Computed values

Q: What does DFT-LDA give for the neutral Br vacancy (V_Br) (site 2 of 2) in PbGa₂Br₆ in #146 (36-atom cell, from the pure elements) (remark: doubtful: it includes the strain energy of another functional's geometry)?
A: The formation energy is 3.1 eV.

Task: estimate the DFT-LDA result for a neutral Al-on-Ni antisite (Al_Ni) (next to 8 Al, 1 Ni and 5 Rh) in Al₂NiRh in #123 (24-atom cell, from the pure elements) (remark: doubtful: it includes the strain energy of another functional's geometry).
Answer: formation energy 1.4 eV

Q: What does r²SCAN give for Bi₃Ca₃As₂PSe₂S in #1?
A: The theoretical band gap is 1.3 eV.

Task: estimate the DFT-LDA result for P substituting for O (site 2 of 4) in SrBi2O4 in C2/m (1 in 16).
Answer: net spin moment of the cell 1 μB and largest spin moment on one atom 0.320 μB

Task: estimate the optB86b-vdW result for a neutral N interstitial in CeFe4As12 in Im-3 (34-atom cell).
Answer: net spin moment of the cell 0.922 μB and largest spin moment on one atom 0.168 μB

Q: What does HISS give for In₇AlIr₂Ba₂ in #10?
A: The density of states within about 0.4 eV of the Fermi level is 0.255 states/eV per atom and the energy of mixing from BaIrIn4 and BaIrAl4 in the Pmma structure is -39.11 meV/atom.

Task: estimate the GGA-PBEsol result for the (110) surface of Hf3RhCo2 in P4/mmm (8.9 Å film).
Answer: work function 4.1 eV

Q: What does GGA-PBEsol give for Sn substituting for Hf (site 1 of 2) in HfZrTiN3 in P-6m2 (1 in 8)?
A: The density of states within about 0.4 eV of the Fermi level is 0.306 states/eV per atom.